GaP(110) contacted by RhSi | r2SCAN with HSE06 band edges (remark: this method failed a lab check: a barrier's change between two contacts on one III–V crystal; this method failed a lab check: a barrier's change between two nitrides or other such compounds on Si or Ge) | Schottky barrier to the conduction band 1.25 eV | Schottky barrier to the valence band 0.99 eV
TiN(100)/Sr<sub>3</sub>As<sub>4</sub>(010) interface | r2SCAN+rVV10 (remark: this method failed a lab check: work of separation) | work of separation W<sub>sep</sub> 0.65 J m-2
Ge(001) contacted by ScNi<sub>2</sub> | r2SCAN meta-GGA | interfacial energy 0.06 J m-2
Bi(0001) on LaB6(111) (calcium hexaboride structure) | r2SCAN+rVV10 | work of separation W<sub>sep</sub> 0.51 J m-2 | W<sub>ad</sub> (capped at 2γ_metal) 0.51 J m-2 | angle of contact 51 deg | metal–substrate distance 2.66 angstrom
largely disordered LuTi/HfO<sub>2</sub> interface, with 2 interfacial O atoms per nm² | r2SCAN meta-GGA (remark: a learned potential made the glass; this method failed its lab check) | effective work function 3.346 eV
PdCoO<sub>2</sub>(01-12)/monoclinic HfO<sub>2</sub>(11-1) interface | r2SCAN+rVV10 | closest atomic contact across the interface 1.86 angstrom | interfacial dipole shift 0.01 eV
Pnma PtSi(011) on P-3m1 La2O3(01-11) | r2SCAN+rVV10 | closest atomic contact across the interface 1.66 angstrom | interfacial dipole shift 2.37 eV
Hf<sub>0.9</sub>Al<sub>0.1</sub>O<sub>1.95</sub> on top of 4H-SiC | r2SCAN meta-GGA (remark: a learned potential made the glass) | density ρ of the insulating film 8.418 g/cm^3 | optical permittivity of the dielectric 3.997
crystalline Ru/HfO<sub>2</sub> interface, with 4.5 interfacial O atoms per nm² | r2SCAN meta-GGA (remark: a learned potential made the glass) | separated-electrode WF 5.715 eV | work per unit area to separate the interface without relaxation 1.773 J m-2
VNi2 on GaN(000-1) | r2SCAN with HSE06 band edges (remark: this method failed its lab check) | Schottky barrier to the conduction band 0.75 eV | Schottky barrier to the valence band 2.40 eV
interfacial aluminum impurity on silicon lattice sites, TiSi(001) on Si(111), 2D concentration of 1.95×10¹⁴ atoms per cm² | r2SCAN meta-GGA (remark: a nearly equal site gives another shift; the contact is strongly strained; an idealized interface; this method failed its lab check) | dopant segregation energy (interface minus Si bulk) -0.94 eV | dopant energy at the interface relative to that in bulk TiSi -0.54 eV | dopant energy difference (TiSi interior minus Si interior) -0.39 eV
Fm-3m TaC(100) on Pmn21 AgCu2PS4(110) | r2SCAN+rVV10 with HSE06 band edges (remark: this method failed a lab check: a barrier's change between two metals on one substrate) | Schottky barrier to the conduction band 0.47 eV | Schottky barrier to the valence band 2.02 eV